Calculated properties

compound & system & functional & remark & isotropic 1H hyperfine splitting constant of the atom bearing the most spin density, in the +1 charge state [MHz] \\
\hline
Si on Ga's site with added H near the interface of pseudomorphic Al0.25Ga0.75N on GaN(0001) & 3.6 Å deep in GaN, interface 1, Ga-face (0001) GaN/Al0.25Ga0.75N & hybrid DFT (HSE06) & one site in one model; the passivant doesn't stay bonded at the defect; this method missed its lab check & 1179.1 \\